Ba2AgInP2H2 (Pmna) was studied in r²SCAN, where its enthalpy of formation equals -0.69 eV per atom.

tetragonal Mn5Fe4Ge2Se5 (No. 139) was studied in r²SCAN, where its enthalpy of formation equals -0.51 eV per atom.

Within optB86b-vdW, orthorhombic Ba16CuZn3Ga4N16 (No. 44) is found to have an enthalpy of formation of -0.61 eV per atom.

V2WO8 (P212121) was studied in r2SCAN+U, where its enthalpy of formation equals -2.23 eV per atom.

orthorhombic Mg2MnCu3Sb2As (No. 44) was studied in r²SCAN, where its enthalpy of formation equals -0.27 eV per atom.

Within r²SCAN, orthorhombic NdCrB4 (No. 55) is found to have an enthalpy of formation of -0.57 eV per atom.

monoclinic LaBeB3O7 (No. 7) was studied in r²SCAN, where its enthalpy of formation equals -3.00 eV per atom.

rhombohedral HfTaMn3Co5Sb5 (No. 160) was studied in r²SCAN, where its enthalpy of formation equals -0.29 eV per atom.

Within r2SCAN+U, monoclinic Ti3V2O11 (No. 5) is found to have an enthalpy of formation of -2.84 eV per atom.

Within HSE06, normal spinel Mg2SnO4 (No. 227) is found to have an enthalpy of formation of -2.30 eV per atom.

Within r2SCAN+U, orthorhombic ScWO4 (No. 65) is found to have an enthalpy of formation of -2.92 eV per atom.

Within r2SCAN+U, orthorhombic Sr4Mn3O10 (No. 64) is found to have an enthalpy of formation of -2.63 eV per atom.

tetragonal Th3Sn2S3 (No. 139) was studied in r2SCAN+rVV10, where its enthalpy of formation equals -1.59 eV per atom.

Within r²SCAN, monoclinic Sc2Ti5O13 (No. 15) is found to have an enthalpy of formation of -3.44 eV per atom.

Within HSE06, orthorhombic SnSe (No. 40) is found to have an enthalpy of formation of -0.42 eV per atom. In experiments on SnSe (Pnma), the formation enthalpy is -88.7 kJ/mol (298.15 K).

orthorhombic K2PdPoSe (No. 44) was studied in vdW-DF-cx, where its enthalpy of formation equals -0.75 eV per atom.